Simulation summary

| compound | functional | remark | result |
|---|---|---|---|
| CH$_{3}$CHOH on Ir(111) | rev-vdW-DF2 | this method missed its lab check | formation energy referenced to gas-phase CH$_{4}$, H$_{2}$O and H$_{2}$ 1.14 eV |
| Si(CH$_{3}$)$_{3}$ on W(110) | RPBE//rev-vdW-DF2 | the same calculation in rev-vdW-DF2 missed its lab check | formation energy referenced to gas-phase CH$_{4}$, SiH$_{4}$ and H$_{2}$ 0.84 eV |